Computed values

CoNiSi [P-62m, hexagonal] by GGA-PBE -> largest local moment 0.48 Bohr magnetons, net magnetization 0.20 T, absolute spin polarisation at the Fermi level 41 %, energy of the lowest non-ferromagnetic order relative to the ferromagnetic state 5 meV per magnetic atom
I2PdRhTe2 [C2/m, monoclinic] by r2SCAN+rVV10 -> formation enthalpy -0.4 eV/atom
MgZnBe4N4 [R3m] by HSEsol -> formation enthalpy -1.0 eV/atom
CF2Sc2 [P6_3mc, hexagonal] by r2SCAN+rVV10 -> shear modulus G 56 GPa, modulus of elasticity 134 GPa
Mo2NiRuP2 [P-62m] by r²SCAN -> mass density 8.90 g/cm³, decomposition energy ΔE_d (compound minus competing phases) 12 meV atom⁻¹, crystal binding energy relative to isolated atoms 5.39 eV/atom, density of states at the Fermi energy 0.66 per eV per atom
AlCaFO4Si [C2/c, monoclinic] by DD-r2SCANH -> DD-r²SCANH direct–fundamental gap difference E_g,dir − E_g 0.00 eV
HfRh2Ta [I4/mmm, tetragonal] by GGA-PBE -> mass density 14.07 g/cm³, decomposition energy ΔE_d (compound minus competing phases) 130 meV atom⁻¹, crystal binding energy relative to isolated atoms 7.07 eV/atom, density of states at the Fermi energy 1.07 per eV per atom
BaMgOTe [P6_3mc, hexagonal] by HSEsol -> computed E_g^dir 3.63 eV, mass density 4.79 g/cm³, decomposition energy ΔE_d (compound minus competing phases) 388 meV atom⁻¹